DFT results

[r²SCAN+D4] orthorhombic lanthanum trihydroxide (La(OH)3) (space group Pmn21): cell volume per atom = 10.7 A^3/atom
[DFT (PBE)] NaAlO2 (space group Pna21): cell volume per atom = 12.8 A^3/atom